* K1 Na1 Pt4 S3 Se3 (Cm), biaxial ε∥ = +0.8%, (001) plane: PBE longest center-to-vertex distance in the Na coordination polyhedron 3.149 angstrom, (001) out-of-plane strain -0.834 %
* orthorhombic NaTaO3 (Pnma), at 4 GPa: PBEsol longest center-to-vertex distance in the Na coordination polyhedron 2.692 angstrom, volume change -2.944 %
* Na3 S1 Se5 Y3 (Cm), at 1 gigapascals: r2SCAN longest center-to-vertex distance in the Na coordination polyhedron 3.038 angstrom, volume change -2.231 %
* Na4Cr4PAs3 (Pmm2), +0.8% uniaxial strain along [001]: PBEsol longest center-to-vertex distance in the Na coordination polyhedron 3.634 angstrom, mean lateral strain ε_lat -0.211 %
* disodium phosphate (Na2HPO4) (P2_1), +1% [010] uniaxial strain: r2SCAN longest center-to-vertex distance in the Na coordination polyhedron 2.774 angstrom
* C1 Na4 O6 Zr1 (C2), biaxial ε∥ = +3%, (010) plane: PBE longest center-to-vertex distance in the Na coordination polyhedron 2.480 angstrom, (010) out-of-plane strain -3.709 %
* NaFeMnO4 (Imma), +1.5% uniaxial strain along [001]: PBE longest center-to-vertex distance in the Na coordination polyhedron 2.177 angstrom, mean lateral strain ε_lat -0.642 %
* perovskite sodium zinc fluoride, biaxial ε∥ = -1.5%, (001) plane: r2SCAN longest center-to-vertex distance in the Na coordination polyhedron 2.709 angstrom, (001) out-of-plane strain 1.544 %
* As2 Ga1 K2 Na1 (Ibam), biaxial ε∥ = -1%, (001) plane: PBEsol longest center-to-vertex distance in the Na coordination polyhedron 3.415 angstrom, (001) out-of-plane strain 0.526 %
* N3 Na3 W1 (Cc), biaxial ε∥ = +1.5%, (010) plane: PBE longest center-to-vertex distance in the Na coordination polyhedron 2.946 angstrom, (010) out-of-plane strain -1.438 %
* F3 Li2 Na1 (P2/m), biaxial ε∥ = +0.5%, (010) plane: PBEsol longest center-to-vertex distance in the Na coordination polyhedron 2.207 angstrom, (010) out-of-plane strain -0.323 %
* Br1 Cl5 Na6 (Cmmm), biaxial ε∥ = -0.5%, (010) plane: PBE longest center-to-vertex distance in the Na coordination polyhedron 2.966 angstrom, (010) out-of-plane strain 0.246 %